Calculated properties

- Ti5Se8 (C2/m), neutral Ti vacancy (site 2 of 3), 26-atom cell: GGA-PBEsol N(E) within ~0.4 eV of E_F 0.494 states/eV per atom
- IrCu₂ (P-3m1): GGA-PBEsol atomic volume 12.5 Å3/atom
- Lu3ScIn2F14 (Imm2): r²SCAN atomic volume 15.9 Å3/atom
- tantalum tetratelluride (C2/c), Pd on the Ta site, substitution level 1/6: r²SCAN average nearest-neighbor distance at the 8-coordinate dopant site 2.997 Å, volume change per atom 5.027 %
- MgMnAu₂ (P4/mmm), (1 1 0)-oriented surface, film thickness 4.5 Å: BLYP largest atomic spin magnetic moment 4.154 μ_B
- Ti₂VMo₅N₄ (Pmm2), neutral N vacancy (next to 5 Mo and 1 V), 24-atom cell, chemical potentials of the pure elements: GGA-PBEsol energy of formation 1.59 eV
- CaIrSn (P-62m): MACE-MPA-0 (machine-learned potential) polycrystalline shear modulus in the Voigt-Reuss-Hill approximation 32.36 GPa, E_VRH 85.66 GPa, second-order elastic constant C11 118.2 GPa, second-order elastic constant C12 66.66 GPa, second-order elastic constant C13 60.45 GPa, second-order elastic constant C33 116.5 GPa
- NbVMo₃ (C2/c): r²SCAN N(E) within ~0.4 eV of E_F 0.595 states/eV per atom